Simulation summary

H2I3 [Fdd2]
functional: PBEsol+D3(BJ)
remark: doubtful
DOS within ~0.4 eV of E_F: 0.601 states/eV per atom

CuMg3Sr [P21/m]
functional: r²SCAN
DOS within ~0.4 eV of E_F: 0.511 states/eV per atom

Al2Mn2LaC [P4/mmm], neutral interstitial aluminum, supercell size: 24 atoms
functional: r²SCAN
remark: doubtful: the cell may not be fully relaxed
DOS within ~0.4 eV of E_F: 0.463 states/eV per atom
spin polarization near the Fermi level: -3.88 %
total magnetic moment per cell: 9.145 μB
largest local spin magnetic moment μ_spin: 2.271 μB

Ni2PtW [I-4m2]
functional: r²SCAN
DOS within ~0.4 eV of E_F: 0.631 states/eV per atom

SnGa2La2 [P4/mbm], neutral gallium vacancy, supercell size: 30 atoms
functional: r²SCAN
DOS within ~0.4 eV of E_F: 0.582 states/eV per atom

T′-CuLa2O4 [I4/mmm]
functional: WC
remark: doubtful: the average over energy may be far from the value at the Fermi level itself, and can even change the other way
DOS within ~0.4 eV of E_F: 0.400 states/eV per atom

Rh2AuIn [P4/mmm], neutral Au vacancy, 32-atom cell
functional: r²SCAN
DOS within ~0.4 eV of E_F: 0.869 states/eV per atom

β1-AlCu3, rhodium on the copper site (next to 8 Cu), 1/24 substitution
functional: GGA-PBEsol
DOS within ~0.4 eV of E_F: 0.267 states/eV per atom